We ran RPBE//rev-vdW-DF2 on a single H atom bound to the Si-terminated tetragonal MoSi₂(112) slab already carrying 16.9 F adatoms per nm² (cell cross-section 1.24 nm^2) (remark: the same calculation in rev-vdW-DF2 missed its lab check on clean surfaces; the surface itself rearranges; may include a further rebuilding of the surface) and found that its energy of formation from H₂(g) is 0.05 eV and its change in adsorbate binding energy from the clean surface (positive = weakened, negative = strengthened) is 0.52 eV. When COF₂ adsorbed on the α-cristobalite SiO₂ (101) surface (4.9 single silanols nm⁻²) (molecular adsorption, coverage 0.61 nm⁻²) is calculated with r²SCAN+rVV10 (remark: at best metastable, as a reacted form is lower in r2SCAN+rVV10), the shortest H···O hydrogen-bond distance (surface O-H donor) is 1.96 Å, the largest Δd(C-F) on adsorption is -0.014 Å and the largest Δd(C-O) on adsorption is 0.012 Å. We ran PBEsol on r²SCAN+rVV10 geometries on a freestanding ZrO₂ membrane with (001) faces and 6 cation layers, derived from the polar oIII polymorph (Pca2_1) (polar axis c, 1×2 cell, with 2 × (OH⁻ added on the positive face and H⁺ added on the negative face), doped with 2 N for O and 1 O vacancy per 53 Å² cell, dopants in the outermost cation layer at the polarization's negative face) (remark: not checked against measurements; sensitive to the arrangement of H) and found that its ΔE_vac(doped) − ΔE_vac(undoped) with ΔE_vac taken as positive minus negative polar face is -1.04 eV. When an In atom (bonded to 5 O at 2.14 to 2.22 Å; 0.6 Å into the amorphous Al2O3 from the interface) in a stack of non-crystalline Al₂O₃ layer over a non-crystalline InGaZnO₄ underlayer is calculated with DFT-HSE06 (remark: one small model of the interface), the IAO atomic charge of indium in the electronic ground state is 1.31 e. We ran DFT-r2SCAN on an In atom (neighbours O at 2.11, 2.11, 2.19, 2.23 and 2.32 Å; nearest metal Zn at 2.95 Å; 2.37 Å from the defect) at an O vacancy (charge +1; the missing O was bonded to 3 In and 1 Zn; nearest metals In at 2.0 Å, Zn at 2.0 Å, In at 2.4 Å, In at 2.8 Å and Zn at 3.7 Å) in a-In–Ga–Zn–O with cation ratio In:Ga:Zn = 1:1:2 (remark: not checked against measurements; a learned potential made the glass; this method's Ga and In couplings were 30 to 70% too small in two measured radicals; the isotropic part lacks core polarization; this form is never the stable one in HSE06) and found that its A_iso(¹¹⁵In) is 340 MHz, its ¹¹⁵In HFCC (smallest-magnitude principal component) is 327 MHz, its A_mid(¹¹⁵In) (hyperfine principal value of intermediate magnitude) is 329 MHz and its ¹¹⁵In hyperfine coupling tensor principal component (largest in magnitude) is 365 MHz. We ran PBE0-D3(BJ) on gaseous SiH3(OEt) and found that its shortest Si-H distance, centre to ligand is 1.479 Å, its longest silicon-hydrogen distance from centre to ligand is 1.489 Å, its r(Si-O) between the central atom and the ligand is 1.642 Å, its intrinsic atomic orbital charge on the central Si is 0.91 e and its q_Bader(Si), central atom is 2.86 e. We ran HISS on an O vacancy near the interface of the (001) face of monoclinic HfO₂ on amorphous SiO₂ (0.2 Å into the monoclinic HfO2 from interface 1, total charge +2, reaction: H in the O vacancy + H on a nearby anion → the vacancy + H2) (remark: one path at one site in one model; the bonds that change differ from those named; may include a change elsewhere in the stack; not checked against measurements) and found that its reaction energy is -1.58 eV. When a surface Ru atom (bonded to 9 Ru, and to W of the adsorbate; 0.1 Å below the adsorbate-free surface's top heavy atom) beside intact adsorbed WF6 on clean Ru(0001) (coverage 0.99 × 10¹⁴ cm⁻²) is calculated with r²SCAN ΔSCF on r²SCAN+rVV10 geometries (remark: its lab check passed, but had no case like this), the Ru 3d5/2 XPS peak position on a Fermi-referenced binding-energy scale calibrated with one measured line is 279.56 eV, the Ru 3d5/2 binding energy shift relative to the substrate peak is -0.44 eV, the initial-state part of BE(Ru 3d5/2) − BE(substrate Ru 3d5/2) is -0.60 eV and the screening component of the substrate-referenced ruthenium 3d5/2 binding-energy shift is 0.16 eV. When amorphous In₂O₃ with one O atom replaced by Cl (O site, first coordination shell in the undefected structure: 3 In at 2.09, 2.14, 2.17 Å) is calculated with HISS (remark: a learned potential made the glass; not checked against measurements; one site in one model), the ΔE for filling V_O with ½Cl₂ (q = +2 → +1, EF = E_CBM, negative if favorable) is -1.46 eV. We ran rev-vdW-DF2 on the reaction Al(acac)(CH3)* → Al(acac)* + CH3* on Al/Ir-terminated IrAl(110) (acac: acetylacetonate) and found that its breaking Al-C bond distance at the TS is 3.54 Å, its modulus of the imaginary harmonic frequency of the transition structure on a rigid slab is 190 cm⁻¹, its net Bader charge on the adsorbate in the activated complex is 0.85 e and its ZPE correction to the forward barrier is -0.03 eV. We ran ωB97X-D3(BJ) on the product complex of the gas-phase protolysis Ir(Me-amd)(CO)2 + N2H4 → Ir(NH2NH)(CO)2 + HMe-amd (singlet; HMe-amd: N,N'-dimethylacetamidine, Me-amd: N,N'-dimethylacetamidinate) and found that its Ir-N bond length (bond that breaks during the reaction) is 2.12 Å, its Mayer bond index of the Ir-N bond that the reaction cleaves is 0.43, its H-N bond length (bond that breaks during the reaction) is 1.93 Å, its Mayer bond index of the H-N bond that the reaction cleaves is 0.10, its Ir–N distance (bond formed in the reaction) is 2.05 Å and its Mayer bond index of the Ir-N bond that the reaction creates is 0.72. We ran DFT-HSE06 on V_N near the SiO₂/GaN(11̄00) interface (d = 3.4 Å from interface 2 into GaN, NN: 4 Ga) (remark: one site in one model) and found that its total spin moment in charge state +3 is 0.00 μB and its smallest Ga-Ga interatomic distance across the vacant site (charge state +3) is 3.81 Å. We ran ωB97M(2)//PBE0-D3(BJ) on the gas-phase reaction Nb(tBu)F4 → NbF4 + tBu (remark: not checked against measurements) and found that its enthalpy of bond dissociation at 298 K is 205.3 kJ mol⁻¹. When the elementary step CH₃CCCCH₂* → CH₂CCCCH₂* + H* on the Ru/Si-terminated (110) surface of RuSi in the CsCl structure type is calculated with RPBE//rev-vdW-DF2 (remark: not checked against measurements), the reaction energy relative to isolated adsorbed species, without coadsorbate interactions is 0.49 eV. We ran DFT-HSE06 on interstitial Ru in ferroelectric LiNbO3 in R3c (remark: a lower state may be missing; the guest may have taken a host atom's site; this method missed its lab check on levels) and found that its FWHM at room temperature of the luminescence from hole capture by a centre of charge +3 is 0.71 eV. When an O atom (bonded to 2 In and 2 Zn; 3.83 Å from the defect) at an O vacancy (charge +2; the missing O was bonded to 2 In and 2 Zn; nearest metals In at 2.0 Å, Zn at 2.2 Å, Zn at 2.3 Å, Ga at 3.4 Å and Ga at 3.8 Å) in InGaZnO₄ (amorphous, low density, 5.24 g/cm³) is calculated with LAK on r²SCAN geometries (remark: such values missed their lab check; a learned potential made the glass; includes a lasting rearrangement of the glass; the sign means little, as η is near 1), the nuclear quadrupole coupling constant C_Q of ¹⁷O is -1.86 MHz. When a pair of neutral F and Mn atoms in vacuum (lowest state found, a positive value means Mn is the positive end of the dipole) is calculated with scalar-relativistic r²SCAN, the dipole moment at a separation of 0.125 Å is -1.97 D, the dipole moment at a separation of 0.15 Å is -0.84 D, the dipole moment at a separation of 0.2 Å is 2.20 D, the dipole moment at a separation of 0.25 Å is 2.48 D, the dipole moment at a separation of 0.3 Å is 2.05 D and the dipole moment at a separation of 0.35 Å is 1.30 D. We ran RPBE ΔSCF on r²SCAN+rVV10 geometries on a C atom (bonded to H and 2 N, and to 2 W of the surface) of intact adsorbed 1,2,4-triazole on bare W(110) (coverage 0.88 per nm²) (remark: not checked against measurements) and found that its core-level C 1s binding-energy shift (relative to C bonded to H and 2 N in gaseous triazole, 1.32 and 1.34 Å from its heavy neighbours, after adding the adsorbate-free surface's work function) is -1.93 eV. We ran HSE06 on r²SCAN geometries on a Ga atom (bonded to 4 O at 1.86 to 1.90 Å) in a-In–Ga–Zn–O with cation ratio In:Ga:Zn = 3:1:2 (defect-free, melt-quenched sample 5) (remark: such values missed their lab check; a learned potential made the glass) and found that its ⁷¹Ga NMR quadrupolar coupling parameter C_Q is 21.5 MHz. When B on N's site in Si2ON2 in Cmc21 is calculated with r²SCAN with HSE06 band edges (remark: such peaks were too low in GaN), the PL peak position for radiative electron capture by the 0 charge state is 2.62 eV. We ran r²SCAN+rVV10 on Ru ad-cluster of 6 atoms on Ti(0001) (most stable structure located, not reacted with the substrate) (remark: this method missed its lab check; the slab's magnetism may be an artefact) and found that its per-atom dissociation energy of the supported cluster into isolated adatoms is 0.22 eV, its formation energy per atom relative to the bulk metal is -0.01 eV, its average binding energy per atom of the supported cluster, free-atom reference (positive = bound) is 6.68 eV, its energy required to break up into separate 4- and 2-atom clusters on the surface is 0.42 eV and its energy required to break up into separate 3- and 3-atom clusters on the surface is 0.49 eV. When CH₃CCHC(CH₂)O* + O* → CH₃CCHC(CH)O* + OH* on Mo(321) is calculated with optB88-vdW//rev-vdW-DF2 (remark: the same calculation in rev-vdW-DF2 missed its lab check), the reaction barrier referenced to the separately adsorbed reactants is 1.48 eV. We ran r²SCAN+rVV10 on the etch step PF3(g) → F (on 1 Si) + PF2 (on 1 Si) (PF3 breaking its P-F bond) on buckled-dimer p(2×2) phase of the pristine Si(100) surface (supercell cross-section 1.18 nm²) (remark: so low a frequency is only rough) and found that its lower bound on the imaginary frequency of the transition state is 109 cm⁻¹. We ran a collision-limit estimate on PBE0-D3(BJ) on the gas-phase reaction InH2(SMe) → InH2 + SMe (remark: not checked against measurements) and found that its log10 of the upper limit to the high-pressure-limit rate constant (s⁻¹) at 200 °C is -15.3, its log10 of the upper limit to the high-pressure-limit rate constant (s⁻¹) at 300 °C is -9.6 and its log10 of the upper limit to the high-pressure-limit rate constant (s⁻¹) at 400 °C is -5.6. We ran DFT-r2SCAN on the 102 O atoms in amorphous ternary oxide containing indium and zinc in a mole ratio of 5 to 1 (defect-free, melt-quenched sample 1) (remark: not checked against measurements; a learned potential made the glass) and found that its initial-state ΔBE(O 1s), avg. of the 4 atoms bonded to 2 In + 1 Zn vs. avg. of all O is -0.20 eV, its initial-state ΔBE(O 1s), avg. of the 8 atoms bonded to 2 In + 2 Zn vs. avg. of all O is 0.15 eV, its average initial-state O 1s binding energy shift of the 22 atoms coordinated by 3 In, relative to the average over all O atoms is -0.28 eV, its initial-state ΔBE(O 1s), avg. of the 29 atoms bonded to 3 In + 1 Zn vs. avg. of all O is 0.06 eV, its average initial-state O 1s binding energy shift of the 34 atoms coordinated by 4 In, relative to the average over all O atoms is 0.12 eV and its initial-state ΔBE(O 1s), avg. of the 3 atoms bonded to 4 In + 1 Zn vs. avg. of all O is -0.03 eV. When wurtzite AlN with B on 25% of the cation sites, with the dopants confined to every second basal plane (stress-free, Al36B12N48 cell, single domain) is calculated with DFT-PBEsol (remark: the same calculation in r2SCAN+rVV10 missed its lab check), the d33 is 5.3 pm/V, the d31 is -2.2 pm/V, the d15 is -2.6 pm/V and the d33,f (clamped film, along c) is 3.99 pm/V. When the gas-phase dissociative ionization e⁻ + MoClBr4 → MoBr4⁺ + Cl + 2 e⁻ is calculated with CCSD(T)//ωB97X-D3(BJ) (remark: not checked against measurements; some of this molecule's thresholds have a large triples correction), the 0 K thermochemical threshold energy is 10.24 eV. We ran RPBE ΔSCF on r²SCAN+rVV10 geometries on a C atom (bonded to 3 H and N; C-N 1.45 Å; one of 2 alike) of intact adsorbed Ta(NMe2)5 on CoSi₂(111) (bare, Si-Co-Si termination) (coverage 0.91 × 10¹⁴ cm⁻²) (remark: not checked against measurements; at best metastable, as a reacted form is lower; the hole is probably overscreened in this small cell; a charge-transfer final state, so the main line may lie higher) and found that its ΔEB(C 1s) relative to C bound to 3 H and N in PDMAT vapor, vacuum-referenced by adding the adsorbate-free surface's work function is 0.94 eV. We ran r²SCAN+rVV10 on the etch step (*Ge)(*GeH)2GeH + HF(g) → (*Ge)(*GeH)2GeF + H2(g) (HF replacing H) on hydrogen-terminated germanium (110) with one Ge-H bond per top-layer atom (supercell cross-section 1.36 nm²) (remark: its k-points omit Γ, so the gap may be too wide) and found that its highest occupied level of the slab relative to the vacuum level before reaction is -4.97 eV, its lowest unoccupied level of the slab relative to the vacuum level before reaction is -2.84 eV and its vacuum-aligned highest occupied level of the product slab, free of gaseous products is -5.18 eV. We ran rev-vdW-DF2 on the decomposition CH₃NCHC(CH₂)OH* → CH₃NCHC(CH₂)O* + H* over Ni-terminated δ-Ni₂Si(100), indexed with b < a < c (remark: not checked against measurements) and found that its reaction energy relative to isolated adsorbed species, without coadsorbate interactions is -0.31 eV. When the reaction N-H* + Mo(MeCp)(CO)2(NO) → N-Mo(CO)2(NO)* + MeCpH (Mo(MeCp)(CO)2(NO) = dicarbonyl(methylcyclopentadienyl)(nitrosyl)molybdenum) on a-Si₃N₄ surface bearing 4.3 NH₂ groups and 4.3 NH groups per nm² (simulation cell cross-section 1.16 nm²) is calculated with ωB97M-V//r²SCAN+rVV10 (remark: r2SCAN+rVV10 missed its lab check on barriers; its edge-sharing tetrahedra may be unusually reactive; one patch of a glass that a learned potential made; the slab has a lower form), the activation energy from the adsorbed state is 1.83 eV and the energy of the transition state with respect to the separated reactants is 0.86 eV. We ran r²SCAN+rVV10 with HSE06 band edges on the silicon interstitial in cristobalite-like GeSe₂ in I4̄2d (remark: a lower state may be missing) and found that its (+2/+1) CTL above the VBM is 0.79 eV, its (+2/+1) CTL below the CBM is 1.59 eV, its (+1/0) CTL above the VBM is 1.04 eV, its (+1/0) CTL below the CBM is 1.34 eV, its (0/-1) CTL above the VBM is 1.39 eV and its (0/-1) CTL below the CBM is 0.99 eV.